amorphous InGaZnO4 with a low mass density of 5.24 g cm⁻³, O atom (bonded to 2 In and 2 Zn; 2.55 Å from the defect) at interstitial H (charge -1; as H on metal; nearest metals In at 1.8 Å, Zn at 2.0 Å, Zn at 2.4 Å, Zn at 2.5 Å and In at 3.2 Å); HSE06 on r2SCAN geometries (remark: such values missed their lab check; a learned potential made the glass; usually not the lowest form at this charge); electric quadrupole coupling constant C_Q of the O-17 nucleus 2.20 MHz